compound	system	theory	remark	result
CoCp2 adsorbed on AlN(0001), with NH2 on three in four of the top Al atoms and NH3 on the rest	coverage 1.00 × 10¹⁴ cm⁻², molecular state	r2SCAN+rVV10	the slab has an unscreened polarization field	shortest nonbonded distance from adsorbate H to surface H 2.15 Å; largest change in Co-C bond length on adsorption 0.058 Å; largest change in C-C bond length on adsorption 0.029 Å
Ta(NMe2)5 adsorbed on GaN(0001), with NH2 on three in four of the top Ga atoms and NH3 on the rest	coverage 0.95 × 10¹⁴ cm⁻², molecular state	r2SCAN+rVV10	the slab has an unscreened polarization field	shortest nonbonded distance from adsorbate H to surface H 2.15 Å; largest change in Ta-N bond length on adsorption 0.010 Å